Calculated properties

Within r²SCAN, Zn4Ga5Al2 in C2/m, #12 is found to have a density of electronic states g(E) within roughly 0.4 eV on either side of the Fermi level of 0.324 states/eV per atom.

Within HSE, Mo3NiB3 in Cmcm, #63 is found to have a density of electronic states g(E) within roughly 0.4 eV on either side of the Fermi level of 0.271 states/eV per atom.